{"compound": "BaMnS₂O₈", "space_group": "P321", "system": "neutral oxygen self-interstitial, 36 atoms/cell", "method": "GGA-PBEsol", "net spin moment of the cell [μB]": 15, "largest spin moment on one atom [μB]": 4.269}
{"compound": "WO₃", "space_group": "Pbcm", "system": "vanadium incorporated on the tungsten sublattice, 1 out of 8", "method": "vdW-DF2", "remark": "doubtful: the moment doesn't fit the electron count, so bands are partly filled on this k-mesh", "computed widest gap near the Fermi level [eV]": 1.263, "computed gap between filled and empty levels [eV]": 0.000, "observed": "undoped WO3 (P21/c): band gap 2.7 eV (indirect)"}
{"compound": "In3Al2As3Sb2", "space_group": "Imm2", "method": "HISS", "computed band gap [eV]": 1.16}
{"compound": "SrAgZn2In", "space_group": "Imm2", "system": "(100) surface, 8.6 Å film", "method": "r²SCAN", "mean distance to the nearest neighbour [Å]": 2.743, "distance between the film's outermost nuclei [Å]": 6.629, "shortest distance between two atoms [Å]": 2.528}
{"compound": "CaPtAs", "space_group": "Pmc21", "system": "(110) surface, 7.8 Å film", "method": "GGA-PBEsol", "electron affinity [eV]": 3.39}
{"compound": "Nb6WAl", "space_group": "Pm-3", "system": "Ga substituting for Al, 1 in 4", "method": "PBEsol+DMFT", "largest lasting moment of a d shell in the paramagnet [μB]": 0.072, "largest instantaneous moment of a d shell [μB]": 1.735}
{"compound": "Zr₆AlTe₂", "space_group": "P31m", "system": "neutral tellurium self-interstitial, 27-atom host supercell, chemical potentials taken from the elemental phases", "method": "HSE06", "remark": "doubtful: it includes the strain energy of another functional's geometry", "defect formation energy [eV]": 3.25}
{"compound": "Zr₆AuGa", "space_group": "Pm3̄", "system": "zinc incorporated on the gallium sublattice, 1 out of 4", "method": "HSE06", "density of states within about 0.4 eV of the Fermi level [states/eV per atom]": 0.695}
{"compound": "Hf₂NbC₃(001) slab", "space_group": "I4/mmm", "system": "slab thickness = 13.6 Å", "method": "HSE06", "remark": "doubtful: it includes the strain energy of another functional's geometry", "surface energy [J/m²]": 1.82}
{"compound": "NiCu5Al4", "space_group": "Cm", "method": "TM", "density of states within about 0.4 eV of the Fermi level [states/eV per atom]": 0.323}
{"compound": "NbMoSi", "space_group": "P6̄2m", "system": "manganese incorporated on the molybdenum sublattice, with 16.7% manganese", "method": "HSE06", "density of states within about 0.4 eV of the Fermi level [states/eV per atom]": 0.247}
{"compound": "Co₃Ag(112̄0) slab", "space_group": "P6̄m2", "system": "slab thickness = 6.4 Å", "method": "GGA-PBEsol", "computed band gap [eV]": 0.00}
{"compound": "Ga₃BAs₄", "space_group": "P1", "system": "mercury incorporated on the boron sublattice, 1 out of 4", "method": "PET-OMat-S (machine-learned potential)", "substitution energy [eV]": -0.46}
{"compound": "V₂CrCo(110) slab", "space_group": "P4/mmm", "system": "slab thickness = 6.1 Å", "method": "N12", "density of states within about 0.2 eV of the Fermi level [states/eV per atom]": 1.439, "spin polarisation near the Fermi level [%]": -9.75, "largest spin moment on one atom [μB]": 0.689}
{"compound": "AgGaSTe(010) slab", "space_group": "Cc", "system": "slab thickness = 12.7 Å", "method": "r²SCAN", "surface energy [J/m²]": 0.32}
{"compound": "Pt₂B(010) slab", "space_group": "Fddd", "system": "slab thickness = 8.6 Å", "method": "GGA-PBEsol", "surface energy [J/m²]": 1.72}
{"compound": "In₆GaTe₄Se₃", "space_group": "Cm", "system": "chlorine incorporated on the selenium sublattice (site 3 of 3), 1 out of 9", "method": "LDA", "density of states within about 0.4 eV of the Fermi level [states/eV per atom]": 0.431}
{"compound": "Cs₂BaI₄(010) slab", "space_group": "C2/m", "system": "slab thickness = 5.1 Å", "method": "HSE06", "surface energy [J/m²]": 0.10}
{"compound": "Mn₂Rh₄AlSi", "space_group": "P4/mmm", "method": "LDA", "net moment [μB per atom]": 1.10}
{"compound": "NbPtSi", "space_group": "Pnma", "method": "TM", "density of states within about 0.4 eV of the Fermi level [states/eV per atom]": 0.560}
{"compound": "VMo2CrN4", "space_group": "P3m1", "system": "Ti substituting for V, 1 in 4", "method": "GGA-PBEsol", "remark": "doubtful", "largest spin moment on one atom [μB]": 1.131}
{"compound": "K₂CuNiF₆", "space_group": "I4/mmm", "method": "vdW-DF", "largest spin moment on one atom [μB]": 1.380}
{"compound": "Zr3Ti3Ge2P", "space_group": "P-62m", "system": "neutral B interstitial, 27-atom cell, from the pure elements", "method": "SOGGA11", "remark": "doubtful: it includes the strain energy of another functional's geometry", "defect formation energy [eV]": 1.21}
{"compound": "Ag₂Ga₂Se₃Po", "space_group": "C2", "system": "arsenic incorporated on the selenium sublattice (site 1 of 2), 1 out of 12", "method": "GAM", "remark": "doubtful", "net spin moment of the cell [μB]": 0.228, "largest spin moment on one atom [μB]": 0.051}